DFT results

A-La2O3, Mn_La center, charge 0, spin 2, about C1 symmetry, nucleus: La with 7 O at 2.36 to 2.75 Å, 4.03 Å from the atom with the most spin, mean of 2 alike; HSE06 hybrid DFT (remark: hardly checked against measurements for such a metal; the isotropic part lacks core polarization); principal ¹³⁹La hyperfine value (smallest in size) 1.90 MHz; principal ¹³⁹La hyperfine value (middle in size) 2.20 MHz; principal ¹³⁹La hyperfine value (largest in size) 3.32 MHz